Sn4TaTi (space group I4/mcm), Zr at the Ta position, sublattice concentration 1/4 | PET-OMAD-S (machine-learned potential) | substitution energy -0.58 eV